| formula | space group | functional | wavelength (dip in reflectance) [nm] | reflectance (dip in reflectance) [%] |
|---|---|---|---|---|
| Sr3PdSn3Bi2 | P-62m, no. 189 | r2SCAN+rVV10 | 670 | 42 |
| Y3RuGa3Sn2 | P-62m, no. 189 | r2SCAN meta-GGA | 630 | 46 |
| CuAu2Zn | I4/mmm, no. 139 | r2SCAN meta-GGA | 420 | 42 |
| Sr2AuGa3 | P-6m2, no. 187 | r2SCAN meta-GGA | 720 | 42 |
| SrCuBi2 | P4/nmm, no. 129 | r2SCAN+rVV10 | 520 | 23 |
| ordered BaMg2In1.5Al0.5 | P-4m2, no. 115 | r2SCAN meta-GGA | 740 | 45 |
| ScZrNi | Pnma | r2SCAN meta-GGA | 570 | 46 |
| VFeBeGa | F-43m, no. 216 | r2SCAN meta-GGA | 480 | 51 |
| Y4Rh3Au | P4/mmm, no. 123 | r2SCAN meta-GGA | 490 | 32 |
| Hf4Rh5In | P4/mmm, no. 123 | r2SCAN meta-GGA | 410 | 38 |
| Ca3Al3P | P21/m | r2SCAN meta-GGA | 730 | 44 |
| Ba3YbTa2O9 | P-3m1, no. 164 | r2SCAN meta-GGA | 550 | 7 |
| BaAuGe | P-6m2, no. 187 | r2SCAN meta-GGA | 410 | 17 |
| Y2RhAl8 | P4/mmm, no. 123 | r2SCAN meta-GGA | 720 | 54 |
| YCu2Sb2O4S2 | I4/mmm | r2SCAN+rVV10 | 470 | 21 |
| lanthanum monotelluride | P63/mmc, no. 194 | r2SCAN+rVV10 | 600 | 15 |